We ran r2SCAN shifted to the HSE06 gap on Cs2K2TeO5 (P42/mnm) and found that its real part of the refractive index at 589 nm with the electric field perpendicular to c is 1.74 and its n (E ∥ c, λ = 589 nm) is 1.76.
We ran r2SCAN+rVV10 shifted to the HSE06 gap on RbKCaCl4 (#107) and found that its real part of the refractive index at 589 nm with the electric field perpendicular to c is 1.59 and its n (E ∥ c, λ = 589 nm) is 1.60.
We ran r2SCAN shifted to the HSE06 gap + spin-orbit coupling on Ra2HgO2I2 (#12) and found that its n (E ∥ b, λ = 589 nm) is 2.06, its principal refractive index at 589 nm (axis inclined 50° to c) is 2.07 and its principal refractive index at 589 nm (16° from a) is 2.15.
When Pb4As2S6ICl (#31) is calculated with r2SCAN shifted to the HSE06 gap + spin-orbit coupling, the a-axis refractive index at 589 nm is 3.14, the n (E ∥ b, λ = 589 nm) is 3.42 and the n (E ∥ c, λ = 589 nm) is 3.37.